Formula	Space group	System	Method	Volume [Å³/atom]
Pt3Te8	R-3, no. 148	-	r2SCAN+rVV10	25.1
CsSc4SbS4	P-6m2, no. 187	-	r2SCAN	22.3
Cd4Mn5SbTe8	I-4m2, no. 119	-	r2SCAN+rVV10	32.4
Rb2TlInSe4	I-42m, no. 121	-	r2SCAN	31.4
Ra6BaPt2Te2	P-3m1, no. 164	non-spin-polarized	r2SCAN+rVV10	49.5
K3As4OBr2Cl4F7	P1	-	HSE06	27.2
Tb5P2S3	Immm, no. 71	-	r2SCAN	22.0
Ti3Mo4C7	R-3m, no. 166	-	r2SCAN	10.2
BaLaBiTe	P4/mmm	-	r2SCAN	40.0
Ga2Al4S9	Cmc21	-	r2SCAN	20.3
NaScTi2O6	R3	-	PBE0	13.2
PtCdAs2P4	Pnnn, no. 48	-	r2SCAN	20.1
cesium strontium iodide	Cmcm, no. 63	-	r2SCAN	48.5
Ba8Hf3Zr5O24	Pm-3m, no. 221	-	r2SCAN	14.8
Sc25Pt4Au21Sn21Sb4	R3m	-	r2SCAN+rVV10	22.1
Sn2SbAsTe2	P3m1	-	r2SCAN+rVV10	29.7